Simulation summary

Ba4SiGe3 (Cm), under uniaxial strain of -0.8% in the [010] direction | r2SCAN | density of states within about 0.2 eV of the Fermi level: 0.283 states/eV per atom | energy relative to the unstrained cell: 0.385 meV/atom | uniaxial stress, positive in tension: -0.473 GPa
C4H6N4O3Se2 (P-1), at 1 GPa | HSE06+D3 | volume: 10.8 Å³ per atom
Ni2B3 (P6_3/mmc) | r2SCAN+rVV10 | formation energy: 0.04 eV per atom
KBaP (F-43m) | PET-MAD-S 1.6 (machine-learned potential) | longitudinal speed of sound in a polycrystal: 3.694 km/s | transverse speed of sound in a polycrystal: 1.984 km/s | elastic Debye temperature: 198.3 K
CrPt4AuP (P4/mmm) | r2SCAN | transverse speed of sound in a polycrystal: 1.786 km/s | elastic Debye temperature: 241.2 K
CuAg (Pmma) | PBEsol | bulk modulus: 136 GPa
Hf6NO (R-3) | PBEsol | density of states within about 0.4 eV of the Fermi level: 0.553 states/eV per atom
CsAcTe2 (P6_3/mmc) | PBEsol | elastic constant C33: 39.79 GPa | elastic constant C44: 15.55 GPa | Poisson's ratio (Hill average): 0.274 | longitudinal speed of sound in a polycrystal: 2.718 km/s | transverse speed of sound in a polycrystal: 1.517 km/s | elastic Debye temperature: 142.1 K
MoNi3Cu4 (P-4m2) | PET-OMat-S (machine-learned potential) | bulk modulus: 175 GPa
CoZn3 (I4/mmm), in the unit cell of CoNi3 | LDA | net magnetic moment: 0.00 μB per atom
Li2ZnGeS4 (Aem2) | PBEsol | energy relative to the I-4 order: 9.362 meV/atom
Mg3CdZn3O7 (R3m), -2.4% (0001) biaxial strain | PBEsol | mean electron effective mass: 0.22 electron masses
beryllium oxide (P4_2/mnm), +3% (100) biaxial strain | r2SCAN | mean electron effective mass: 0.55 electron masses
NbSnS2Se2 (P-3m1), -0.5% (0001) biaxial strain | rev-vdW-DF2 | calculated band gap: 0.00 eV
Mg2Hg2ZnTe5 (I-4m2), -1% (001) biaxial strain | OFR2 | hole mass (harmonic mean over directions): 0.225 m_e | energy relative to the unstrained cell: 1.006 meV/atom | mean in-plane stress, positive in tension: -0.438 GPa
Zr2NbMn2 (Immm) | r2SCAN | formation energy: 0.11 eV per atom
Mg2Cu3Si-type Mn2Co3Ge, -1% (11-20) biaxial strain | PBEsol+DMFT | calculated band gap: 0.00 eV
Fe3Co3Pd2 (Fmmm) | r2SCAN (remark: doubtful: it relaxed to a cell whose proportions differ from the given one's by over 8%) | calculated band gap: 0.00 eV
ZrPdGe (Pnma) | PET-OMAD-S (machine-learned potential) | formation energy: -0.99 eV per atom
Cr3Fe (Pm-3n) | PET-OMat-S (machine-learned potential) | shear modulus (Hill average): 108.6 GPa | Young's modulus (Hill average): 280.6 GPa | elastic constant C11: 422.1 GPa | elastic constant C12: 125.2 GPa | elastic constant C44: 87.97 GPa | Poisson's ratio (Hill average): 0.291
Cu2PtNiAl4 (Fmm2) | PBEsol | formation energy: -0.54 eV per atom
ZrTi2Zn3 (P4/mmm) | PBEsol+DMFT | largest lasting moment of a d shell in the paramagnet: 0.174 μB | largest instantaneous moment of a d shell: 1.737 μB | mass enhancement of the quasiparticles: 1.188
Ce2Cu2Cd (Immm) | PBEsol | density: 8.360 g/cm³ | mean distance to the nearest neighbour: 2.723 Å | lattice constant a: 4.579 Å | lattice constant b: 6.037 Å | mean distance from the Ce site to its 15 nearest neighbours: 3.287 Å
Sc2O2Se (Immm) | PBE0 | calculated band gap: 3.84 eV
ZrV2N (P4/nmm) | PET-OMat-S (machine-learned potential) | formation energy: -0.89 eV per atom
FeCo4Si (C2/m) | MACE-MPA-0 (machine-learned potential) | formation energy: -0.15 eV per atom
Au2N4TeSe (P-1), P-1 configuration, 100% heteroatomic pairs | HSE06+D3 | volume: 26.4 Å³ per atom
Ba2PtCu (P2_1/m) | HSE06 | formation energy: -0.48 eV per atom
SrPdTe (I41md) | PBEsol | calculated band gap: 0.00 eV
MgBeSnPbP4 (Aem2) | GW (G0W0@HSE06) | calculated band gap: 0.97 eV
Sb4S2TeSeCl4 (Cm) | rev-vdW-DF2 (remark: doubtful: it relaxed to a cell whose proportions differ from the given one's by over 8%) | hole mass (harmonic mean over directions): 0.980 m_e
ScB12 (Fm-3m) | HSE06 | density of states within about 0.4 eV of the Fermi level: 0.066 states/eV per atom